DFT results

compound	space group	theory	result	lab value
tetragonal KSbF6	P4_2/mcm	HSE06	calculated VBM–CBM gap 7.72 eV	-
BeMnCl4	I-42m	r²SCAN+U	formation energy from the elements -1.57 eV atom⁻¹	-
KBaVS4	I-4	PBE	density 2.81 g/cm³; decomposition energy (negative if stable) 69 meV per atom; E_coh 4.19 eV atom⁻¹	-
La3Ni2Sn7	Cmmm	r²SCAN	K0 75 GPa	-
MgB4N4	P-3m1	PBE	shear modulus μ 267 GPa; elastic modulus 608 GPa	-
high-pressure UO3	-	HSE06	calculated VBM–CBM gap 3.77 eV	UO3 (phase not stated): band gap = 2.3 eV
K2Hg3Se4	Pbcn	r²SCAN+rVV10	shear modulus μ 12 GPa; elastic modulus 32 GPa	-
K2CoO3	C2/m	r²SCAN	formation energy from the elements -1.47 eV atom⁻¹	-